{"compound": "Q³ α-cristobalite SiO₂(101) surface (4.9 SiOH nm⁻²)", "system": "band of the bend of OH bonded to Si (mixed with the rock of CH3 bonded to C; antisymmetric N-C stretch of CH2 bonded to C and N; the higher in wavenumber of 2 such; one mode per cell) at the reacting site after the step O-SiMe3* + SiH2(NEt2)2 → O-SiH2(NEt2)* + SiMe3(NEt2) (earlier: SiMe3(NMe2) binds at O-H and loses NMe2 as HNMe2), 1.6 nm² surface cell", "method": "r2SCAN+rVV10", "remark": "the product may have lower forms", "relative weight of the specified vibration in the band [%]": 29}